DFT results

compound; space group; system; theory; theoretical Eg,surf [eV]
CoSn2O5; Cmcm; (110) surface, ending in 2 O over O; r2SCAN+U; 1.53